Relaxed structures from a DFT study of N on P's site next to interstitial H in GaP (F-43m)

They can include metastable forms, forms that only their symmetry keeps from distorting, and reference structures, such as a clean host or a free molecule. Many lattices were held, and may come from another functional. Learned potentials proposed many of the starting structures, and made any amorphous part.

A supercell with the defect (108 Ga, 1 H, 1 N and 107 P atoms, charge +1), relaxed in r2SCAN:
217
Lattice="0 0 16.3558 0 16.3559 0 -16.3559 0 0" pbc="T T T"
Ga -10.904 0 0.002
Ga -5.452 0.008 0.018
Ga -13.632 2.728 0.002
Ga -8.177 2.726 0.014
Ga -2.731 2.727 0.006
Ga -0.009 5.449 0
Ga -10.896 5.452 0.018
Ga -8.177 8.173 0.006
Ga -5.455 10.895 -0.001
Ga -8.176 13.628 0.002
P -14.971 6.806 1.342
P -4.088 6.816 1.35
P -1.354 9.55 1.343
P -4.099 12.29 1.34
P -14.996 1.369 1.366
P -9.542 1.362 1.371
P -4.095 1.388 1.392
P -12.269 4.088 1.372
P -6.809 4.095 1.38
P -1.372 4.092 1.376
P -9.515 6.808 1.392
P -12.255 9.538 1.359
P -6.812 9.533 1.375
P -14.988 12.272 1.358
P -9.535 12.264 1.366
P -12.266 14.994 1.365
P -6.815 14.991 1.371
P -1.366 15.004 1.359
Ga -13.626 0.007 2.725
Ga -8.174 0.004 2.732
Ga -2.73 0.006 2.728
Ga -10.9 2.729 2.733
Ga -0.006 2.725 2.732
Ga -13.629 5.449 2.736
Ga -2.757 5.448 2.719
Ga -5.456 8.146 2.718
Ga -16.301 8.204 2.671
Ga -10.898 8.174 2.728
Ga -13.61 10.916 2.714
Ga -8.179 10.898 2.732
Ga -2.701 10.96 2.67
Ga -16.344 13.65 2.714
Ga -10.896 13.634 2.725
Ga -5.455 13.631 2.735
Ga -5.45 2.766 2.773
Ga -8.138 5.454 2.773
P -1.315 6.797 4.043
P -4.108 9.589 4.041
P -12.267 1.368 4.096
P -6.811 1.37 4.1
P -1.369 1.366 4.096
P -15.005 4.092 4.098
P -9.534 4.093 4.1
P -12.263 6.812 4.091
P -9.538 9.535 4.095
P -14.972 9.55 4.08
P -12.255 12.271 4.092
P -6.812 12.255 4.097
P -1.354 12.287 4.08
P -14.989 15.004 4.092
P -9.535 14.993 4.096
P -4.092 14.996 4.091
P -4.095 4.156 4.171
P -6.748 6.808 4.171
Ga -2.365 8.54 5.089
Ga -13.617 8.181 5.449
Ga -16.301 10.959 5.426
Ga -13.613 13.647 5.447
Ga -2.723 13.643 5.449
Ga -10.9 0.004 5.456
Ga -5.454 0 5.459
Ga -0.002 0.006 5.456
Ga -13.636 2.727 5.458
Ga -8.175 2.729 5.458
Ga -2.729 2.728 5.455
Ga -16.348 5.448 5.485
Ga -10.903 5.45 5.46
Ga -8.176 8.175 5.455
Ga -10.898 10.902 5.456
Ga -5.457 10.912 5.484
Ga -8.177 13.624 5.457
Ga -5.399 5.504 5.662
H -3.731 7.169 6.461
P -15.021 1.388 6.822
P -9.538 1.366 6.823
P -4.096 1.365 6.822
P -12.268 4.085 6.818
P -1.445 4.155 6.822
P -14.978 6.815 6.815
P -9.538 6.808 6.822
P -12.263 9.539 6.818
P -6.748 9.459 6.822
P -1.315 9.587 6.833
P -9.515 12.238 6.822
P -14.971 12.288 6.824
P -4.088 12.281 6.814
P -12.26 14.999 6.824
P -6.818 14.991 6.818
P -1.365 14.996 6.818
P -6.825 4.078 6.86
N -4.326 6.576 7.054
Ga -2.935 5.503 8.127
Ga -5.4 7.968 8.125
Ga -13.647 0.007 8.178
Ga -2.733 0 8.18
Ga -10.916 2.714 8.183
Ga -5.477 2.691 8.204
Ga -0.046 2.765 8.176
Ga -13.624 5.445 8.185
Ga -8.212 5.426 8.204
Ga -16.348 8.145 8.182
Ga -10.903 8.17 8.18
Ga -13.629 10.894 8.181
Ga -8.138 10.857 8.176
Ga -2.758 10.911 8.181
Ga -10.896 13.612 8.178
Ga -5.458 13.634 8.184
Ga -0.009 13.63 8.181
Ga -8.189 16.344 8.183
P -12.281 1.357 9.546
P -1.374 1.369 9.537
P -15.009 4.095 9.535
P -12.269 6.812 9.545
P -1.445 6.808 9.475
P -15.006 9.532 9.538
P -9.534 9.53 9.537
P -4.095 9.458 9.474
P -12.269 12.258 9.541
P -6.809 12.25 9.535
P -1.372 12.254 9.537
P -15.002 14.99 9.541
P -9.546 14.979 9.545
P -4.092 14.991 9.544
P -6.834 1.338 9.561
P -9.566 4.069 9.561
P -4.133 4.078 9.553
P -6.826 6.77 9.552
Ga -0.006 0.003 10.901
Ga -13.644 2.726 10.904
Ga -8.192 2.712 10.918
Ga -2.731 2.728 10.902
Ga -10.916 5.447 10.916
Ga -5.478 5.426 10.938
Ga -0.046 5.453 10.865
Ga -13.636 8.172 10.903
Ga -8.175 8.172 10.901
Ga -2.729 8.175 10.902
Ga -10.9 10.897 10.901
Ga -5.449 10.857 10.864
Ga -0.006 10.898 10.905
Ga -13.632 13.628 10.902
Ga -8.177 13.616 10.904
Ga -2.731 13.624 10.903
Ga -10.911 16.348 10.906
Ga -5.457 16.344 10.915
P -15.021 6.808 12.242
P -4.095 12.238 12.242
P -15.001 1.362 12.268
P -9.552 1.351 12.279
P -4.096 1.366 12.264
P -12.281 4.084 12.273
P -6.834 4.069 12.292
P -1.374 4.092 12.261
P -9.538 6.807 12.264
P -4.096 6.808 12.265
P -12.267 9.534 12.261
P -6.811 9.53 12.26
P -1.369 9.534 12.264
P -14.996 12.264 12.261
P -9.542 12.258 12.268
P -12.272 14.987 12.269
P -6.819 14.979 12.273
P -1.37 14.993 12.261
Ga -13.632 0 13.63
Ga -2.729 0.004 13.626
Ga -10.911 2.724 13.638
Ga -5.457 2.715 13.642
Ga -0.006 2.729 13.627
Ga -8.189 5.447 13.642
Ga -2.733 5.45 13.63
Ga -13.647 5.452 13.623
Ga -10.9 8.174 13.626
Ga -5.454 8.171 13.629
Ga -0.002 8.174 13.624
Ga -13.626 10.904 13.622
Ga -8.174 10.897 13.626
Ga -2.73 10.902 13.624
Ga -10.904 13.627 13.63
Ga -5.452 13.612 13.622
Ga 0.001 13.634 13.622
Ga -8.18 16.348 13.637
P -12.272 1.361 14.999
P -6.819 1.357 15.007
P -1.37 1.368 14.993
P -15.002 4.089 14.995
P -9.546 4.084 15.007
P -4.092 4.086 14.995
P -12.26 6.806 14.987
P -6.818 6.812 14.995
P -1.365 6.812 14.99
P -14.989 9.538 14.981
P -9.535 9.534 14.993
P -4.092 9.539 14.989
P -12.266 12.264 14.991
P -6.815 12.259 14.994
P -1.366 12.271 14.981
P -14.995 14.994 14.992
P -9.543 14.987 14.998
P -4.098 15 14.986
Ga -13.613 8.183 16.339
Ga -2.723 8.181 16.343
Ga -16.344 10.916 16.336
Ga -2.721 13.647 16.339
Ga 0.001 0.007 16.352
Ga -5.458 5.446 16.351
Ga -10.896 10.905 16.351
Ga -13.625 13.635 16.351
